Calculated properties

Calculations on Pb$_{3}$Se$_{3}$SnTe (Amm2, no. 38) with SCAN yield a calculated electronic band gap of 0.00 eV.
With DFT (r2SCAN), we obtain for MnPdN$_{2}$ (manganese palladium nitride) (I$\bar{4}$2d, no. 122) a unit-cell edge length a of 4.579 Å, a c of 8.467 Å, a crystal density of 7.086 g/cm^3 and an average nearest-neighbour interatomic distance of 1.861 Å.
Calculations on Al$_{2}$Se$_{3}$ (aluminum selenide) (Pna2$_{1}$, no. 33) (at 1.5 GPa) with DFT (PBEsol) yield a directional harmonic mean hole mass ⟨1/m$_{h}$*⟩⁻¹ of 0.304 m_0.
Calculations on ordered Zr$_{0.5}$Ti$_{0.5}$S$_{0.5}$Se$_{1.5}$ (Pm, no. 6) (+1% uniaxial strain along [001]) with HSE12s yield a calculated lowest direct band-gap energy E$_{dir}$ of 0.824 eV.